Experimentally, Al0.40Ga0.60As (alloy, F-43m) has a band gap of 1.92 eV (film, 296 K, band-edge photoluminescence peak energy, composition by AES). When the (100) surface of Al2As5Ga3 (I-4m2) (film 4.0 angstroms in thickness) is calculated with GGA-PBEsol, the calculated smallest direct gap is 1.611 eV.

We ran HSE on AlO3Sn (P-31m) and found that its calculated smallest direct gap is 3.468 eV and its hole mass (harmonic mean over directions) is 0.510 m_e.

We ran HSE on the (001) surface of LiLuS2 (I41/amd) (film 8.1 angstroms in thickness) and found that its calculated smallest direct gap is 3.189 eV.

When the (100) surface of Be2CaN2 (I4/mcm) (film 5.5 angstroms in thickness) is calculated with HSE, the calculated smallest direct gap is 2.790 eV.